Simulation summary

## a 6-atom Nb cluster on bare RuAl(110), unreacted with the surface
RPBE results
remark: the same calculation in r2SCAN+rVV10 missed its lab check
energy change on going from the flat-lying to the heaped or upright form: 0.73 eV

## gaseous AcOnBu, name: butyl acetate
G0W0@ωB97X-D3(BJ)//ωB97X-D3(BJ) results
IE of occupied level 1, numbered from the top with degenerate levels merged: 10.6 eV
IE of occupied level 2, numbered from the top with degenerate levels merged: 11.2 eV
IE of occupied level 3, numbered from the top with degenerate levels merged: 12.1 eV
IE of occupied level 4, numbered from the top with degenerate levels merged: 12.2 eV
IE of occupied level 5, numbered from the top with degenerate levels merged: 12.4 eV
IE of occupied level 6, numbered from the top with degenerate levels merged: 13.0 eV

## gas-phase ligand exchange Al(CH3CH(CH3)O)(CH3)2 + GeH4 → AlH(CH3CH(CH3)O)(CH3) + GeH3CH3
ωB97X-D3(BJ) results
Al-H distance (new bond, first product): 1.59 Å
MBO(Al–H) for the new bond in the first product: 0.96
Hirshfeld charge q(Al) in the first product: 0.58 e
interatomic distance R(Ge-C) of the newly created bond in the second product: 1.95 Å
Ge–C Mayer bond order in the second product (new bond): 1.06
q_Hirshfeld(Ge) in product 2: 0.28 e

## In-Ga-O in the amorphous phase (In:Ga at. ratio 2:1), Ga atom (with a share of the trapped electrons; neighbours O at 1.91, 1.94 and 1.95 Å; nearest metal In at 2.72 Å; 3.99 Å from the defect) at an O vacancy holding one H (charge -1; as H on metal; the missing O was bonded to 2 In and 1 Ga; nearest metals Ga at 1.9 Å, In at 2.1 Å, In at 2.3 Å, In at 3.2 Å and Ga at 3.3 Å)
r²SCAN results
remark: not checked against measurements; a learned potential made the glass; metals trap two of the electrons, and in HSE06 such forms are almost never as stable as charge +1; without the cell's charged background, about 0.2 eV higher per unit of positive charge; with the core hole its sign may differ
initial-state chemical shift of the Ga 1s binding energy from its mean in the defect-free film: 0.23 eV
initial-state Ga 1s core-level shift (CLS) from the same atom's binding energy in the pristine structure: -0.05 eV

## am-In₂O₃, In atom (bonded to 6 O; to 5 O without the defect; 3.51 Å from the defect) at an O vacancy holding one H (charge +1; as H on metal; the missing O was bonded to 3 In; nearest metals In at 2.1 Å, In at 2.2 Å, In at 2.3 Å, In at 3.1 Å and In at 3.2 Å)
LAK on r2SCAN geometries results
remark: such values missed their lab check, which had only other elements; a learned potential made the glass
indium-115 quadrupolar coupling C_Q: 283 MHz

## 4H-silicon carbide (P6₃mc, #186), Ruᵢ, net magnetization 1 μB (q = +1), 0 μB (q = 0), metastable geometry for q = +1
r²SCAN results
remark: one charge is never the lowest (negative U); such values missed their lab check
0 K emission peak width (FWHM) for capture of a CBM electron by the +1 charge state: 0.39 eV
FWHM at 0 K of the luminescence from hole capture by a centre of charge 0: 0.35 eV

## bare Ta(110), surface Ta atom (bonded to H and 10 Ta, and to C and Cl of the adsorbate; 0.1 Å above the adsorbate-free surface's top heavy atom) beside reacted AlMe2Cl (split into C2H5Al (on Ta), H (on Ta) and Cl (on Ta)), coverage 0.81 per nm²
r2SCAN+rVV10 results
remark: other products may be lower
length of the Ta–H bond: 2.06 Å
min. Ta-Ta bond distance: 2.82 Å
upper end of the Ta–Ta bond-length range: 3.45 Å
interatomic distance of the Ta-C bond (substrate to adsorbate): 2.41 Å
interatomic distance of the Ta-Cl bond (substrate to adsorbate): 2.59 Å

## beta-Si₃N₄ (0001) surface, 6.0 NH₂/nm² + 6.0 NH/nm², reaction N-H* + Ni(acac)2 → N-Ni(acac)* + Hacac (first ligand exchange), A = 1.50 nm² per surface cell
HSE06-D3(BJ)//r2SCAN+rVV10 results
remark: not checked against measurements
adsorption energy before reaction (negative if bound): -1.61 eV
reaction energy after desorption of the gaseous product, relative to the separated reactants: 0.64 eV
energy change from the separated reactants to the separated products, at the energetically preferred site found: -0.37 eV
reaction energy from separated reactants to adsorbed products, before desorption: -0.20 eV
energy of desorption of the gaseous product: 0.83 eV

## AlN(0001) slab with three F adatoms per four first-layer Al atoms, Cl atom (in ClH2Si; bonded to Si, and to Al of the surface) of reacted SiH2Cl2 (split into ClH2Si (on Al and F) and Cl (on Al)), surface coverage 1.00 nm⁻²
r2SCAN+rVV10 results
remark: the slab has an unscreened polarization field; other products may be lower
length of the Cl–Si bond: 2.10 Å
r(Cl_ads–Al_surf): 2.42 Å
z coordinate relative to the highest non-hydrogen atom of the slab without adsorbate: 0.6 Å

## gaseous AlHFCl, name: chlorofluorohydridoaluminium
binary-encounter-Bethe (BEB) theory on G0W0 levels//ωB97X-D3(BJ) results
remark: not checked against measurements
total electron-impact ionization cross section Q_ion(15 eV): 0.610 Å²
total electron-impact ionization cross section Q_ion(20 eV): 2.34 Å²
total electron-impact ionization cross section Q_ion(30 eV): 4.77 Å²
total electron-impact ionization cross section Q_ion(50 eV): 6.77 Å²
total electron-impact ionization cross section Q_ion(70 eV): 7.23 Å²
total electron-impact ionization cross section Q_ion(100 eV): 7.09 Å²

## interstitial H in amorphous In-W-O with an In/W atomic ratio of 5/1, 165-atom supercell, sample 6, EF at the CBM, referenced to ½H₂
HISS results
remark: a learned potential made the glass; not checked against measurements
defect formation energy at the lowest-energy site, q = +1: -0.83 eV
formation energy at the most stable site in charge state -1 (hydride only at charge -1): 0.11 eV
lowest formation energy over all sites for a hydroxyl next to two trapped electrons at charge -1: -0.29 eV

## cubic boron nitride, Co_B, charge state 0, 2 unpaired spins, defect concentration 1e20 cm⁻³
HSE06 (partly with r2SCAN force constants) + T-matrix and Boltzmann transport results
remark: the same calculation in r2SCAN missed its lab check; leaves out scattering by the defect's spin or reorientation; rough, as its electronic state depends on the k-points; the force constants are rough
kL (T = 200 K): 386 W/(m K)
kL (T = 400 K): 255 W/(m K)
kL (T = 600 K): 231 W/(m K)